PBEsol predicts that KPbF3 [Pmmn] has a mean electronic relative permittivity of 2.556 and a long-wavelength refractive index (mean over directions) of 1.599.
r2SCAN predicts that Cs2PbS2O8 [R-3m] has a mean electronic relative permittivity of 2.897, a long-wavelength refractive index (mean over directions) of 1.702 and a birefringence (extraordinary less ordinary index) of -0.068.
r2SCAN predicts that Li₂STe₃Tl₂ [C2, No. 5] (remark: doubtful) has a mean electronic relative permittivity of 8.501 and a long-wavelength refractive index (mean over directions) of 2.916.
PBEsol predicts that RbTlHgS2 [P2/c] has a mean electronic relative permittivity of 5.297 and a long-wavelength refractive index (mean over directions) of 2.301.
r²SCAN+D3(BJ) predicts that wurtz-stannite Cu₂MgSe₄Si has a mean electronic relative permittivity of 7.040 and a long-wavelength refractive index (mean over directions) of 2.653.
r2SCAN predicts that indium aluminum phosphide (In₄AlP₅) [Imm2, No. 44] has a mean electronic relative permittivity of 9.080 and a long-wavelength refractive index (mean over directions) of 3.013.
r2SCAN gives Au₃Cl₃Cs₃K₂Rb [Cm, No. 8] a mean electronic relative permittivity of 3.005 and a long-wavelength refractive index (mean over directions) of 1.733.
PBEsol gives rubidium potassium copper antimonide (RbK₄CuSb₂) [R3̄m, No. 166] (remark: doubtful) a mean electronic relative permittivity of 6.767 and a long-wavelength refractive index (mean over directions) of 2.601.